Calculated properties

rev-vdW-DF2 run on PtZnO2 in P4/nmm finished: average volume per atom = 12.4 Å³/atom
PBEsol0 run on FeScO3 in R32 finished: magnetic moment per atom = 0.00 μB/atom
PBEsol run on monoclinic hafnia, pressurized to 6 GPa finished: softest optical mode frequency at q = 0 (negative if unstable) = 137.0 cm⁻¹, direction-averaged optical dielectric constant = 4.945, static refractive index n(0) averaged over directions = 2.224; vs experiment: HfO2 (monoclinic, P21/c): refractive index 1.89 (film, at 630 nm, sputtered 180 min, 780 nm thick, spectrophotometry); HfO2 (phase not stated) at ambient pressure: electronic permittivity 4 (refractive index squared)
LDA run on Ge5Si in Imm2, +1.5% biaxial strain in the (001) plane (remark: without LO-TO splitting) finished: ω_max(Γ) = 386 cm⁻¹
SCAN run on AgHf₂ in I4/mmm, tetragonal, pressurized to 3 GPa finished: theoretical electronic band gap = 0.00 eV
PBEsol run on NiTa₃Si₄ in Pm, monoclinic, under biaxial strain of -3% in the (001) plane finished: strain energy E_s = 17.29 meV atom⁻¹, mean in-plane stress (negative in compression) = -6.776 GPa
PBEsol run on Mo₃NbN₄ in P6̄m2, hexagonal finished: incompressibility = 369 GPa
PBEsol run on KNaBi2Hf4O12 in Pmm2, +0.5% biaxial strain in the (100) plane finished: average volume per atom = 13.9 Å³/atom